CoAl2Cr3S8 (cobalt aluminum chromium sulfide) (space group R3m, rhombohedral) was studied in HSE06, where its computed bandgap equals 1.39 eV. Within HSE06, CeMg2TiN4 (space group Pmn21) is found to have a computed bandgap of 2.76 eV.